1. tetragonal SrNbIr intermetallic in #129: r²SCAN computed band gap with spin-orbit coupling 0.00 eV
2. rhombohedral Bi4Se2S in #166: r2SCAN+rVV10 interband ε2 (0.5 eV) 23, interband ε2 (0.75 eV) 21, interband ε2 (1 eV) 18, interband ε2 (1.25 eV) 18, interband ε2 (1.5 eV) 17, interband ε2 (2 eV) 16